DFT results

An O atom (neighbours Zn at 2.02 Å (which has 5 O), Ga at 2.07 Å (5 O), In at 2.15 Å (5 O), In at 2.25 Å (6 O)) in amorphous In-Ga-Zn-O (In:Ga:Zn = 2:1:3) (defect-free, quenched sample 2, 1 eV broadening, energy scale calibrated to ZnO's measured peak) was studied in r²SCAN with half a core hole (remark: not checked against measurements; a learned potential made the glass), where its X-ray absorption cross-section σ at O K-edge peak 1 of 3 equals 1.01 Mb, its X-ray absorption cross-section σ at the 2nd of 3 O K-edge peaks equals 1.03 Mb and its absolute height of the 3rd of 3 oxygen K-edge absorption peaks equals 0.93 Mb. Within r²SCAN with a full core hole, an O atom (neighbours Ga at 1.86 Å (which has 4 O), Ga at 1.91 Å (4 O), In at 2.16 Å (5 O)) in amorphous In-Ga-O with In:Ga = 1:2 (defect-free, quenched sample 1, 1 eV broadening, energy scale calibrated to ZnO's measured peak) (remark: not checked against measurements; a learned potential made the glass) is found to have a X-ray absorption cross-section σ at O K-edge peak 1 of 3 of 1.34 Mb, a X-ray absorption cross-section σ at the 2nd of 3 O K-edge peaks of 0.85 Mb and an absolute height of the 3rd of 3 oxygen K-edge absorption peaks of 0.77 Mb. The mean spectrum of 8 random O atoms in amorphous In-Zn-O with In:Zn = 1:1 (defect-free, quenched sample 5, 1 eV broadening, energy scale calibrated to ZnO's measured peak) was studied in r²SCAN with half a core hole (remark: not checked against measurements; a learned potential made the glass), where its X-ray absorption cross-section σ at O K-edge peak 1 of 2 equals 1.00 Mb and its X-ray absorption cross-section σ at the 2nd of 2 O K-edge peaks equals 0.89 Mb. An O atom (neighbours Ga at 1.87 Å (which has 4 O), Ga at 2.00 Å (5 O), In at 2.11 Å (4 O), In at 2.56 Å (5 O)) in amorphous In-Ga-O with In:Ga = 1:1 (defect-free, quenched sample 5, 1 eV broadening, energy scale calibrated to ZnO's measured peak) was studied in r²SCAN with a full core hole (remark: not checked against measurements; a learned potential made the glass), where its X-ray absorption cross-section σ at O K-edge peak 1 of 2 equals 0.85 Mb and its X-ray absorption cross-section σ at the 2nd of 2 O K-edge peaks equals 0.95 Mb. An O atom (neighbours Ga at 1.85 Å (which has 4 O), Ga at 1.87 Å (4 O), Ga at 2.20 Å (5 O), Zn at 2.28 Å (6 O)) in amorphous Ga-Zn-O with Ga:Zn = 2:1 (defect-free, quenched sample 1, 1 eV broadening, energy scale calibrated to ZnO's measured peak) was studied in LAK with a full core hole on r²SCAN geometries (remark: not checked against measurements; a learned potential made the glass), where its oxygen K-shell absorption cross-section σ at the spectrum's only peak equals 1.26 Mb. Within r²SCAN with a full core hole, an O atom (neighbours Ga at 1.85 Å (which has 4 O), In at 2.06 Å (5 O), In at 2.14 Å (5 O); 2.33 Å from the defect) at an O vacancy (charge +2; the missing O was bonded to 2 In and 1 Ga; nearest metals In at 2.5 Å, Ga at 2.6 Å, In at 2.6 Å, In at 3.2 Å and In at 3.5 Å) in amorphous In-Ga-Zn-O (In:Ga:Zn = 4:1:1) (1 eV broadening, energy scale calibrated to ZnO's measured peak) (remark: not checked against measurements; a learned potential made the glass) is found to have a X-ray absorption cross-section σ at O K-edge peak 1 of 3 of 1.29 Mb, a X-ray absorption cross-section σ at the 2nd of 3 O K-edge peaks of 0.66 Mb and an absolute height of the 3rd of 3 oxygen K-edge absorption peaks of 0.43 Mb. The mean spectrum of 8 random O atoms in amorphous Ga-Zn-O with Ga:Zn = 1:2 (defect-free, quenched sample 4, 1 eV broadening, energy scale calibrated to ZnO's measured peak) was studied in r²SCAN with half a core hole (remark: not checked against measurements; a learned potential made the glass), where its oxygen K-shell absorption cross-section σ at the spectrum's only peak equals 1.04 Mb. An O atom (of a hydroxyl; neighbours In at 2.15 Å (which has 6 O), In at 2.19 Å (5 O), Zn at 2.42 Å (5 O); H at 0.985 Å; 0.98 Å from the defect) at interstitial H (charge +1; as a hydroxyl; nearest metals In at 2.4 Å, In at 2.6 Å, Ga at 2.6 Å, Ga at 2.6 Å and Zn at 2.7 Å) in amorphous In-Ga-Zn-O (In:Ga:Zn = 3:2:1) (1 eV broadening, energy scale calibrated to ZnO's measured peak) was studied in r²SCAN with half a core hole (remark: not checked against measurements; a learned potential made the glass), where its X-ray absorption cross-section σ at O K-edge peak 1 of 2 equals 0.78 Mb and its X-ray absorption cross-section σ at the 2nd of 2 O K-edge peaks equals 1.42 Mb. An O atom (neighbours Zn at 1.99 Å (which has 5 O), In at 2.15 Å (6 O), In at 2.18 Å (5 O), Zn at 2.50 Å (5 O)) in a-InGaZnO4 (cooling rate 270 K/ps) (defect-free, quenched sample 2, 1 eV broadening, energy scale calibrated to ZnO's measured peak) was studied in LAK with a full core hole on r²SCAN geometries (remark: not checked against measurements; a learned potential made the glass), where its X-ray absorption cross-section σ at O K-edge peak 1 of 4 equals 0.97 Mb, its X-ray absorption cross-section σ at the 2nd of 4 O K-edge peaks equals 0.74 Mb, its absolute height of the 3rd of 4 oxygen K-edge absorption peaks equals 0.50 Mb and its O K-edge absorption cross section at the 4th of 4 peaks equals 0.36 Mb. Within r²SCAN with half a core hole, an O atom (neighbours Zn at 1.87 Å (which has 4 O), Zn at 1.90 Å (4 O), In at 2.09 Å (5 O)) in amorphous In-Ga-Zn-O (In:Ga:Zn = 1:1:2) (defect-free, quenched sample 8, 1 eV broadening, energy scale calibrated to ZnO's measured peak) (remark: not checked against measurements; a learned potential made the glass) is found to have a X-ray absorption cross-section σ at O K-edge peak 1 of 4 of 0.87 Mb, a X-ray absorption cross-section σ at the 2nd of 4 O K-edge peaks of 1.12 Mb, an absolute height of the 3rd of 4 oxygen K-edge absorption peaks of 0.53 Mb and an O K-edge absorption cross section at the 4th of 4 peaks of 0.42 Mb. Within r²SCAN with half a core hole, an O atom (neighbours Zn at 2.02 Å (which has 5 O), Zn at 2.06 Å (4 O), In at 2.38 Å (6 O), In at 2.41 Å (6 O), In at 2.42 Å (6 O)) in amorphous In-Zn-O with In:Zn = 1:2 (defect-free, quenched sample 4, 1 eV broadening, energy scale calibrated to ZnO's measured peak) (remark: not checked against measurements; a learned potential made the glass) is found to have a X-ray absorption cross-section σ at O K-edge peak 1 of 3 of 1.31 Mb, a X-ray absorption cross-section σ at the 2nd of 3 O K-edge peaks of 1.03 Mb and an absolute height of the 3rd of 3 oxygen K-edge absorption peaks of 0.40 Mb. Within LAK with a full core hole on r²SCAN geometries, an O atom (neighbours Ga at 1.88 Å (which has 5 O), Ga at 1.89 Å (5 O), Ga at 1.98 Å (4 O); 2.93 Å from the defect) at an O vacancy (charge 0; the missing O was bonded to 3 Ga; nearest metals Ga at 1.4 Å, Ga at 1.7 Å, Ga at 2.8 Å, Ga at 3.1 Å and Ga at 3.3 Å) in amorphous In-Ga-O with In:Ga = 1:5 (1 eV broadening, energy scale calibrated to ZnO's measured peak) (remark: not checked against measurements; a learned potential made the glass; includes a lasting rearrangement of the glass) is found to have a X-ray absorption cross-section σ at O K-edge peak 1 of 4 of 0.80 Mb, a X-ray absorption cross-section σ at the 2nd of 4 O K-edge peaks of 0.63 Mb, an absolute height of the 3rd of 4 oxygen K-edge absorption peaks of 0.85 Mb and an O K-edge absorption cross section at the 4th of 4 peaks of 0.89 Mb. Within LAK with a full core hole on r²SCAN geometries, an O atom (neighbours Ga at 1.83 Å (which has 4 O), Ga at 1.84 Å (4 O), Zn at 1.96 Å (4 O)) in amorphous Ga-Zn-O with Ga:Zn = 1:5 (defect-free, quenched sample 4, 1 eV broadening, energy scale calibrated to ZnO's measured peak) (remark: not checked against measurements; a learned potential made the glass) is found to have a X-ray absorption cross-section σ at O K-edge peak 1 of 3 of 0.72 Mb, a X-ray absorption cross-section σ at the 2nd of 3 O K-edge peaks of 1.34 Mb and an absolute height of the 3rd of 3 oxygen K-edge absorption peaks of 0.51 Mb. An O atom (neighbours Ga at 1.82 Å (which has 4 O), Ga at 1.84 Å (4 O), Zn at 2.00 Å (3 O)) in amorphous Ga-Zn-O with Ga:Zn = 5:1 (defect-free, quenched sample 6, 1 eV broadening, energy scale calibrated to ZnO's measured peak) was studied in r²SCAN with half a core hole (remark: not checked against measurements; a learned potential made the glass), where its X-ray absorption cross-section σ at O K-edge peak 1 of 4 equals 1.11 Mb, its X-ray absorption cross-section σ at the 2nd of 4 O K-edge peaks equals 1.32 Mb, its absolute height of the 3rd of 4 oxygen K-edge absorption peaks equals 0.69 Mb and its O K-edge absorption cross section at the 4th of 4 peaks equals 0.36 Mb. An O atom (neighbours Zn at 1.99 Å (which has 4 O), Zn at 2.02 Å (4 O), Zn at 2.05 Å (4 O), Zn at 2.20 Å (4 O)) in amorphous In-Zn-O with In:Zn = 1:5 (defect-free, quenched sample 5, 1 eV broadening, energy scale calibrated to ZnO's measured peak) was studied in r²SCAN with half a core hole (remark: not checked against measurements; a learned potential made the glass), where its X-ray absorption cross-section σ at O K-edge peak 1 of 3 equals 1.04 Mb, its X-ray absorption cross-section σ at the 2nd of 3 O K-edge peaks equals 1.34 Mb and its absolute height of the 3rd of 3 oxygen K-edge absorption peaks equals 0.60 Mb. Within r²SCAN with half a core hole, an O atom (neighbours In at 2.08 Å (which has 5 O), In at 2.12 Å (6 O), In at 2.18 Å (6 O)) in amorphous In-Zn-O with In:Zn = 2:1 (defect-free, quenched sample 8, 1 eV broadening, energy scale calibrated to ZnO's measured peak) (remark: not checked against measurements; a learned potential made the glass) is found to have a X-ray absorption cross-section σ at O K-edge peak 1 of 3 of 0.96 Mb, a X-ray absorption cross-section σ at the 2nd of 3 O K-edge peaks of 0.82 Mb and an absolute height of the 3rd of 3 oxygen K-edge absorption peaks of 0.84 Mb.